Calculated properties

ZnNi2Y (space group R-3m, #166) by SevenNet-l3i5 (machine-learned potential) (remark: without LO-TO splitting) => top zone-centre optical mode 250 cm⁻¹
Mo8Ta (space group I4/mmm, #139), sheared by +2.25% between the [001] and [100] axes by PBEsol (remark: without LO-TO splitting) => top zone-centre optical mode 275 cm⁻¹
NbB2 (space group P6_3/mmc, #194) by PET-OMat-S (machine-learned potential) (remark: without LO-TO splitting) => top zone-centre optical mode 848 cm⁻¹
BeCd3SeTe3 (space group Pmm2, #25), lattice parameters set to Hg3BeSeTe3 values by PBEsol (remark: without LO-TO splitting) => top zone-centre optical mode 441 cm⁻¹
HgZn3SeTe3 (space group Pmm2), +2.25% shear strain between [100] and [010] by SevenNet-l3i5 (machine-learned potential) (remark: without LO-TO splitting) => top zone-centre optical mode 183 cm⁻¹
TiAg2MgS4 (space group I-42m, #121) by PBEsol (remark: without LO-TO splitting) => top zone-centre optical mode 406 cm⁻¹
La2BaO4 (space group Fd-3m, #227) by PET-OMat-S (machine-learned potential) (remark: without LO-TO splitting) => top zone-centre optical mode 467 cm⁻¹
Zr3S2Se4 (space group P3m1) by rVV10 (remark: without LO-TO splitting) => top zone-centre optical mode 304 cm⁻¹